At the vdW-DF level, Mn₂FeAl₃(1 1 0) surface (P4/mmm, tetragonal) (8.0 Å thick film) shows a magnetic moment of 0.99 μB per atom.
At the r²SCAN+SOC level, a neutral iridium-site vacancy (V_Ir) in CaIrNi (C2/m, monoclinic) (36 atoms per supercell, pure elements as reference) (remark: doubtful: it includes the strain energy of another functional's geometry) shows an E_form of 2.08 eV.
At the HSE06 level, Cu₈Ge(1 0 0) surface (I4/mmm, tetragonal) (3.8 Å thick film) (remark: doubtful) shows a D(E) averaged from about 0.2 eV below to about 0.2 eV above EF of 0.268 states/eV per atom.
According to r²SCAN, a neutral Ge vacancy in La5SnGe2 (Fmmm) (32-atom cell) has a mean outward relaxation of the nearest neighbours around the defect of 0.034 Å and a maximum host-atom displacement Δr_max of 0.143 Å.
At the OFR2 level, a neutral zirconium-site vacancy (V_Zr) (next to 6 Se) in ZrPtSe₂Te₂ (P3m1, trigonal) (36-atom supercell) shows a D(E) averaged from about 0.4 eV below to about 0.4 eV above EF of 0.356 states/eV per atom.
At the LDA level, CaLaNi₄Ge₂(11-20) surface (P-6m2, hexagonal) (10.2 Å thick film) shows a D(E) averaged from about 0.2 eV below to about 0.2 eV above EF of 0.723 states/eV per atom.
At the vdW-DF2 level, LaY₃Co₂In₂ (Cm, monoclinic) (remark: doubtful: it includes the strain energy of another functional's geometry) shows a formation energy of -0.27 eV per atom.
At the MS-B86bl level, a neutral nitrogen-site vacancy (V_N) (next to 3 Nb and 3 Ta) in ZrTa₂NbN₄ (P-6m2, hexagonal) (32-atom supercell) shows a D(E) averaged from about 0.4 eV below to about 0.4 eV above EF of 0.345 states/eV per atom.
At the SevenNet-0 (machine-learned potential) level, Sr₅O₄ (I4/m, tetragonal) (remark: without LO-TO splitting) shows a highest Γ-point phonon frequency of 272 cm⁻¹.
According to BEEF-vdW, the (010) surface of NaGaO2 (Pna21) (7.2 Å film) has a CBM depth below vacuum of 3.57 eV.
At the r²SCAN level, a neutral Hf-on-Al antisite (12-fold site) in HfCoAl5 (P4/mmm) (28-atom cell) shows a mean outward relaxation of the nearest neighbours around the defect of -0.011 Å and a maximum host-atom displacement Δr_max of 0.087 Å.
At the r²SCAN+rVV10 level, a neutral Al-on-Co antisite (next to 7 Al and 1 Ti) in TiCo6Al5 (Cmmm) (36-atom cell) (remark: doubtful: the cells may be in different spin or electronic states, so their differences needn't come from the stated change) shows a D(E) averaged from about 0.4 eV below to about 0.4 eV above EF of 0.390 states/eV per atom.